Computed values

Crystal & Symmetry & experimental value & Theory & Remark & Result \\
\hline
monoclinic wolframite scandium orthoniobate & - & - & r2SCAN & - & r2SCAN-BTE κl ∥ a at 300 K 8.79 W/(m K); lattice thermal cond. κ_latt ∥ b (T = 300 K, r2SCAN, Boltzmann eq.) 5.70 W/(m K); lattice contribution to the c-axis thermal conductivity at 300 K from Boltzmann transport theory at the r2SCAN level 10.47 W/(m K); Λ at κ_cum/κL = 0.5 (r2SCAN phonon BTE, 300 K) 22.7 nm; lattice contribution to the thermal conductivity at 300 K (directional average, single isotope per element, r2SCAN + BTE) 8.33 W/(m K); four-phonon contribution to the total scattering rate of heat-carrying phonons at 300 K (BTE, r2SCAN) 3.9 % \\
krieselite (Al2GeO4F2) & - & - & r2SCAN & - & r2SCAN-BTE κl ∥ a at 300 K 21.84 W/(m K); lattice thermal cond. κ_latt ∥ b (T = 300 K, r2SCAN, Boltzmann eq.) 20.92 W/(m K); lattice contribution to the c-axis thermal conductivity at 300 K from Boltzmann transport theory at the r2SCAN level 22.31 W/(m K); Λ at κ_cum/κL = 0.5 (r2SCAN phonon BTE, 300 K) 89.1 nm; lattice contribution to the thermal conductivity at 300 K (directional average, single isotope per element, r2SCAN + BTE) 22.05 W/(m K); four-phonon contribution to the total scattering rate of heat-carrying phonons at 300 K (BTE, r2SCAN) 2.4 % \\
scheelite-type potassium tetraoxotechnetate(VII) & I4_1/a & - & r2SCAN & - & r2SCAN-BTE κl ∥ a at 300 K 0.91 W/(m K); lattice thermal cond. κ_latt ∥ b (T = 300 K, r2SCAN, Boltzmann eq.) 0.91 W/(m K); lattice contribution to the c-axis thermal conductivity at 300 K from Boltzmann transport theory at the r2SCAN level 0.89 W/(m K); Λ at κ_cum/κL = 0.5 (r2SCAN phonon BTE, 300 K) 6.7 nm; lattice contribution to the thermal conductivity at 300 K (directional average, single isotope per element, r2SCAN + BTE) 0.91 W/(m K); four-phonon contribution to the total scattering rate of heat-carrying phonons at 300 K (BTE, r2SCAN) 25.7 % \\
tetragonal MgGa2SiN4 & I-42m & - & r2SCAN & - & r2SCAN-BTE κl ∥ a at 300 K 88.98 W/(m K); lattice thermal cond. κ_latt ∥ b (T = 300 K, r2SCAN, Boltzmann eq.) 88.98 W/(m K); lattice contribution to the c-axis thermal conductivity at 300 K from Boltzmann transport theory at the r2SCAN level 80.96 W/(m K); Λ at κ_cum/κL = 0.5 (r2SCAN phonon BTE, 300 K) 296.9 nm; lattice contribution to the thermal conductivity at 300 K (directional average, single isotope per element, r2SCAN + BTE) 92.22 W/(m K); four-phonon contribution to the total scattering rate of heat-carrying phonons at 300 K (BTE, r2SCAN) 2.0 % \\
La2InTe & Cmcm & - & r2SCAN & without scattering by electrons; metallic, and in good metals electrons carry most of the heat; the lattice part leaves out scattering by electrons, so may be too high & r2SCAN-BTE κl ∥ a at 300 K 8.22 W/(m K); lattice thermal cond. κ_latt ∥ b (T = 300 K, r2SCAN, Boltzmann eq.) 2.86 W/(m K); lattice contribution to the c-axis thermal conductivity at 300 K from Boltzmann transport theory at the r2SCAN level 8.37 W/(m K); lattice contribution to the thermal conductivity at 300 K (directional average, single isotope per element, r2SCAN + BTE) 6.54 W/(m K); κL along the highest-κ direction at 300 K (r2SCAN, BTE) 8.37 W/(m K) \\
double perovskite LiLa2OsO6 & - & - & r2SCAN & without scattering by spins & r2SCAN-BTE κl ∥ a at 300 K 3.47 W/(m K); lattice thermal cond. κ_latt ∥ b (T = 300 K, r2SCAN, Boltzmann eq.) 2.40 W/(m K); lattice contribution to the c-axis thermal conductivity at 300 K from Boltzmann transport theory at the r2SCAN level 3.60 W/(m K); lattice contribution to the thermal conductivity at 300 K (directional average, single isotope per element, r2SCAN + BTE) 3.27 W/(m K); κL along the highest-κ direction at 300 K (r2SCAN, BTE) 4.00 W/(m K) \\
TlPd2S3 & P-3m1 & - & r2SCAN & - & r2SCAN-BTE κl ∥ a at 300 K 2.40 W/(m K); lattice thermal cond. κ_latt ∥ b (T = 300 K, r2SCAN, Boltzmann eq.) 2.40 W/(m K); lattice contribution to the c-axis thermal conductivity at 300 K from Boltzmann transport theory at the r2SCAN level 0.36 W/(m K); Λ at κ_cum/κL = 0.5 (r2SCAN phonon BTE, 300 K) 7.5 nm; lattice contribution to the thermal conductivity at 300 K (directional average, single isotope per element, r2SCAN + BTE) 1.81 W/(m K); four-phonon contribution to the total scattering rate of heat-carrying phonons at 300 K (BTE, r2SCAN) 15.4 % \\
orthorhombic Cu2SiS3 & Cmc2_1 & thermal conductivity 2.3 W/(m K) (high-temperature allotrope, polycrystal, 298 K), thermal conductivity 2.3 W/(m K) (high-temperature form, 300 K) & r2SCAN & - & r2SCAN-BTE κl ∥ a at 300 K 5.67 W/(m K); lattice thermal cond. κ_latt ∥ b (T = 300 K, r2SCAN, Boltzmann eq.) 5.39 W/(m K); lattice contribution to the c-axis thermal conductivity at 300 K from Boltzmann transport theory at the r2SCAN level 5.88 W/(m K); Λ at κ_cum/κL = 0.5 (r2SCAN phonon BTE, 300 K) 185.4 nm; lattice contribution to the thermal conductivity at 300 K (directional average, single isotope per element, r2SCAN + BTE) 5.67 W/(m K); four-phonon contribution to the total scattering rate of heat-carrying phonons at 300 K (BTE, r2SCAN) 13.8 % \\
monoclinic Cu2AlS3 & Cc & - & r2SCAN & without scattering by electrons; metallic, and in good metals electrons carry most of the heat; the lattice part leaves out scattering by electrons, so may be too high & r2SCAN-BTE κl ∥ a at 300 K 11.21 W/(m K); lattice thermal cond. κ_latt ∥ b (T = 300 K, r2SCAN, Boltzmann eq.) 10.04 W/(m K); lattice contribution to the c-axis thermal conductivity at 300 K from Boltzmann transport theory at the r2SCAN level 11.79 W/(m K); lattice contribution to the thermal conductivity at 300 K (directional average, single isotope per element, r2SCAN + BTE) 10.97 W/(m K); κL along the highest-κ direction at 300 K (r2SCAN, BTE) 11.96 W/(m K) \\
wurtz-kesterite Li2ZnGeSe4 & - & - & r2SCAN & - & r2SCAN-BTE κl ∥ a at 300 K 4.69 W/(m K); lattice thermal cond. κ_latt ∥ b (T = 300 K, r2SCAN, Boltzmann eq.) 4.24 W/(m K); lattice contribution to the c-axis thermal conductivity at 300 K from Boltzmann transport theory at the r2SCAN level 4.35 W/(m K); Λ at κ_cum/κL = 0.5 (r2SCAN phonon BTE, 300 K) 88.7 nm; lattice contribution to the thermal conductivity at 300 K (directional average, single isotope per element, r2SCAN + BTE) 4.41 W/(m K); four-phonon contribution to the total scattering rate of heat-carrying phonons at 300 K (BTE, r2SCAN) 11.7 % \\
cubic Zn3BeTe4 & P-43m & - & r2SCAN+rVV10 & - & r2SCAN-BTE κl ∥ a at 300 K 16.46 W/(m K); lattice thermal cond. κ_latt ∥ b (T = 300 K, r2SCAN, Boltzmann eq.) 16.46 W/(m K); lattice contribution to the c-axis thermal conductivity at 300 K from Boltzmann transport theory at the r2SCAN level 16.46 W/(m K); Λ at κ_cum/κL = 0.5 (r2SCAN phonon BTE, 300 K) 300.2 nm; lattice contribution to the thermal conductivity at 300 K (directional average, single isotope per element, r2SCAN + BTE) 17.30 W/(m K); four-phonon contribution to the total scattering rate of heat-carrying phonons at 300 K (BTE, r2SCAN) 15.3 % \\
Ge2SiP3 & C2/m & - & r2SCAN+D4 & - & r2SCAN-BTE κl ∥ a at 300 K 8.43 W/(m K); lattice thermal cond. κ_latt ∥ b (T = 300 K, r2SCAN, Boltzmann eq.) 61.83 W/(m K); lattice contribution to the c-axis thermal conductivity at 300 K from Boltzmann transport theory at the r2SCAN level 12.37 W/(m K); four-phonon contribution to the total scattering rate of heat-carrying phonons at 300 K (BTE, r2SCAN) 6.0 %; Λ at κ_cum/κL = 0.5 (r2SCAN phonon BTE, 300 K) 143.5 nm; lattice contribution to the thermal conductivity at 300 K (directional average, single isotope per element, r2SCAN + BTE) 33.18 W/(m K) \\
Sc6WO12 & R-3 & - & r2SCAN & - & r2SCAN-BTE κl ∥ a at 300 K 5.42 W/(m K); lattice thermal cond. κ_latt ∥ b (T = 300 K, r2SCAN, Boltzmann eq.) 5.42 W/(m K); lattice contribution to the c-axis thermal conductivity at 300 K from Boltzmann transport theory at the r2SCAN level 7.03 W/(m K); Λ at κ_cum/κL = 0.5 (r2SCAN phonon BTE, 300 K) 50.9 nm; lattice contribution to the thermal conductivity at 300 K (directional average, single isotope per element, r2SCAN + BTE) 5.97 W/(m K); four-phonon contribution to the total scattering rate of heat-carrying phonons at 300 K (BTE, r2SCAN) 7.9 % \\
tetragonal Ga4GeAs2Se & I-42m & - & r2SCAN+rVV10 & - & r2SCAN-BTE κl ∥ a at 300 K 17.53 W/(m K); lattice thermal cond. κ_latt ∥ b (T = 300 K, r2SCAN, Boltzmann eq.) 17.53 W/(m K); lattice contribution to the c-axis thermal conductivity at 300 K from Boltzmann transport theory at the r2SCAN level 15.57 W/(m K); Λ at κ_cum/κL = 0.5 (r2SCAN phonon BTE, 300 K) 126.4 nm; lattice contribution to the thermal conductivity at 300 K (directional average, single isotope per element, r2SCAN + BTE) 17.29 W/(m K); four-phonon contribution to the total scattering rate of heat-carrying phonons at 300 K (BTE, r2SCAN) 9.5 % \\
triclinic In5SnSb3Te & P1 & - & r2SCAN & without scattering by electrons & r2SCAN-BTE κl ∥ a at 300 K 5.86 W/(m K); lattice thermal cond. κ_latt ∥ b (T = 300 K, r2SCAN, Boltzmann eq.) 5.93 W/(m K); lattice contribution to the c-axis thermal conductivity at 300 K from Boltzmann transport theory at the r2SCAN level 5.85 W/(m K); lattice contribution to the thermal conductivity at 300 K (directional average, single isotope per element, r2SCAN + BTE) 5.94 W/(m K); κL along the highest-κ direction at 300 K (r2SCAN, BTE) 5.99 W/(m K) \\
monoclinic Cu2CdGeSe3S & Cm & - & r2SCAN & - & r2SCAN-BTE κl ∥ a at 300 K 4.37 W/(m K); lattice thermal cond. κ_latt ∥ b (T = 300 K, r2SCAN, Boltzmann eq.) 3.92 W/(m K); lattice contribution to the c-axis thermal conductivity at 300 K from Boltzmann transport theory at the r2SCAN level 4.08 W/(m K); Λ at κ_cum/κL = 0.5 (r2SCAN phonon BTE, 300 K) 165.8 nm; lattice contribution to the thermal conductivity at 300 K (directional average, single isotope per element, r2SCAN + BTE) 4.01 W/(m K); four-phonon contribution to the total scattering rate of heat-carrying phonons at 300 K (BTE, r2SCAN) 15.2 % \\